DFT results

Calculations on Be$_{3}$La$_{2}$As$_{3}$P (space group Amm2, orthorhombic) with DFT (PBE) yield a formation enthalpy of -0.61 eV per atom.

With r2SCANh, we obtain for ScAl$_{3}$N$_{4}$ (space group P$\bar{4}$3m, cubic) a calculated electronic band gap of 4.49 eV.

Calculations on a Se-for-N substitution (site 1 of 2) in β-Si$_{3}$N$_{4}$ (1 in 16) with optB86b-vdW (remark: doubtful) yield a cell spin magnetic moment of 0.944 μB.

With DFT (PBE), we obtain for a neutral Na-on-Li antisite defect in NaLiTa$_{2}$O$_{4}$ (space group P$\bar{3}$m1, trigonal) (under -0.8% of biaxial strain in the (0001) plane, 32-atom cell, from the pure elements) a formation energy E$_{f}$ of 1.12 eV.

Calculations on the (001) HfTiO$_{4}$ surface (space group C2/m, monoclinic) (13.0 Å film) with PET-OMat-S (machine-learned potential) yield a specific surface energy of 1.15 J/m^2.

With DFT (PBEsol), we obtain for Ba$_{4}$F$_{4}$ICl$_{3}$ (space group I4mm, tetragonal) (remark: doubtful) a m$_{h}$* (harmonic average over directions) of 1.474 m_e.

With DFT (PBEsol), we obtain for GeSi$_{3}$ (space group P1, triclinic) (remark: doubtful) a calculated largest energy gap near the Fermi level of 0.510 eV and a calculated energy separation between the highest filled and lowest empty states of 0.510 eV.

Calculations on the (010) Ag$_{2}$O$_{3}$ surface (space group Fdd2, orthorhombic) (9.7 Å film) with PBE+D3 yield a calculated direct gap E$_{g}$,dir of 0.292 eV.